Co3BSn in Pm-3m, neutral vacant Sn site, supercell size: 35 atoms, reference: pure elements / WC (remark: doubtful: it includes the strain energy of another functional's geometry) / E_f 3.48 eV
Zr2CuSi4(001) surface in Cmcm, thickness t = 7.3 Å / DFT-PBEsol / density of states N(E) averaged over approximately EF ± 0.2 eV 0.459 states/eV per atom
Ti4Mo(100) surface in I4/m, thickness t = 3.6 Å / MS1 (remark: doubtful: it includes the strain energy of another functional's geometry) / surface energy 2.35 J m⁻²
MgLa2P2 in P4/mbm / DFT-PBEsol / lowest optical phonon frequency at Γ (imaginary shown as negative) 82.48 cm⁻¹
SnGe11 in Pmm2, neutral Sn on the Ge site (site 5 of 7), Ge-rich limit, 24-atom supercell / DFT-PBEsol / E_f -0.03 eV
ZrPt2Si2(100) surface in P4/nmm, thickness t = 3.9 Å / DFT-r2SCAN / surface energy 1.62 J m⁻²
sodium lanthanum titanate (NaLaTi2O6) in R3 / GW (G0W0@r2SCAN) / computed largest energy gap near the Fermi level 3.967 eV / computed occupied-unoccupied gap 3.967 eV
Mn4Fe4Co in I4/mmm / MEAM (force field) / Hill-averaged shear modulus GH 62.77 GPa / Young's modulus (Voigt–Reuss–Hill average) 166.6 GPa / elastic stiffness c11 209.3 GPa / elastic stiffness c12 134.0 GPa / elastic stiffness c13 141.3 GPa / elastic stiffness c33 196.2 GPa
In3AlP2As2 in P3m1, Se substituting for As (next to 4 In), 1 in 8 / TASK / computed largest energy gap near the Fermi level 1.435 eV / computed occupied-unoccupied gap 0.000 eV
Mg5VO6 in C2/m, (010) surface, 9.0 Å film / LDA+U (remark: doubtful) / net magnetic moment μ 0.22 μB/atom
LaAgCuGe2 in I-4m2, neutral vacant La site, cell size N_atoms = 25 / DFT-HSE06 / density of states N(E) averaged over approximately EF ± 0.4 eV 0.271 states/eV per atom
KCuTe(11-20) surface in P6_3/mmc, thickness t = 6.6 Å / DFT-PBEsol / electron affinity 2.44 eV
Ba2Ga3Si in Fmmm, neutral vacant Ga site (site 1 of 2), supercell size: 24 atoms, reference: pure elements / r2SCAN+D4+SOC / E_f 2.05 eV
Cu2HgSiSSe3(010) surface in Cm, thickness t = 4.0 Å / HISS / electron affinity 3.98 eV
C40 CrSi2 in P6222, Be substituting for Si, 1 in 18 / DFT-PBEsol (remark: doubtful: the moment doesn't fit the electron count, so bands are partly filled on this k-mesh) / net μ_spin per cell 0.530 μ_B / max. atomic spin moment ms 0.073 μ_B
V5Mo2(100) surface in C2/m, thickness t = 4.5 Å / PET-OMat-S (machine-learned potential) / surface energy 2.86 J m⁻²
MgNbCo2 in P4/mmm / DFT-PBEsol / longitudinal wave velocity of the polycrystalline aggregate 5.403 km s⁻¹ / transverse acoustic velocity vT in polycrystalline form 2.911 km s⁻¹ / ΘD (elastic) 402.3 K
PdNiIn3 in P-3m1, (11-20) surface, 4.4 Å film / DFT-r2SCAN / surface energy 0.96 J m⁻²
Sr4IrO6 in R-3c, substitutional Te impurity at the Ir site, on 1 of 4 sublattice sites / DFT-PBEsol / net μ_spin per cell 1 μ_B / max. atomic spin moment ms 0.254 μ_B
LaPd4Sn2(101) surface in I4/mcm, thickness t = 14.6 Å / DFT-r2SCAN / workfunction 4.04 eV
Pb3Sn2SeTe4 in Cm, substitutional As impurity at the Te site (site 2 of 4), on 1 of 12 sublattice sites / DFT-PBEsol / ΔE_sub 0.99 eV
SrNbIr(100) surface in P4/nmm, thickness t = 9.1 Å / MS-PBEl / density of states N(E) averaged over approximately EF ± 0.2 eV 1.142 states/eV per atom
rhombohedral scandium trifluoride in R-3c, neutral H interstitial, cell size N_atoms = 32 / r2SCAN-L / net μ_spin per cell 1 μ_B / max. atomic spin moment ms 0.381 μ_B
ZrNiCuSi2(100) surface in I-4m2, thickness t = 3.7 Å / PBEsol+DMFT / largest long-lived d-shell local moment in the paramagnetic state 0.045 μ_B / max. instantaneous d moment 0.979 μ_B / quasiparticle mass enhancement 1/Z 1.054
AuO in I4_1/a / DFT-r2SCAN / cell length a 6.821 Å / lattice parameter c 9.818 Å / mass density 12.39 g/cm³ / mean nearest-neighbor separation 2.026 Å / shortest nearest-neighbor distance 2.017 Å
Y4Ga3Au in Cm / PET-OMAD-S (machine-learned potential) / ΘD (elastic) 238.6 K
La5PAs4(010) surface in Immm, thickness t = 6.1 Å / vdW-DF3-opt1 / electron affinity 3.73 eV
Ru2PtAg(11-20) surface in R3m, thickness t = 8.1 Å / BEEF-vdW / density of states N(E) averaged over approximately EF ± 0.2 eV 1.116 states/eV per atom
germanium(IV) selenide (GeSe2) in I-42d, neutral vacant Ge site, Ge-rich limit, 30-atom supercell / PET-OMat-S (machine-learned potential) / E_f 2.14 eV
MgHg2Zn2Te5 in R3m, substitutional Sb impurity at the Hg site (site 1 of 2), on 1 of 8 sublattice sites / r2SCAN+SOC (remark: doubtful: it includes the strain energy of another functional's geometry) / ΔE_sub 2.00 eV
MgPt2In in P4/mmm, Ag substituting for Pt, 1 in 16 / DFT-r2SCAN / cell length a 4.211 Å / lattice parameter c 3.754 Å / average distance from the impurity site to the 12 nearest atoms 2.897 Å / lattice volume change on a per-atom basis 0.837 %
ZrTi2C3 in I4/mmm, substitutional Si impurity at the C site (next to 2 Ti and 4 Zr), on 1 of 15 sublattice sites / DFT (LDA) / density of states N(E) averaged over approximately EF ± 0.4 eV 0.184 states/eV per atom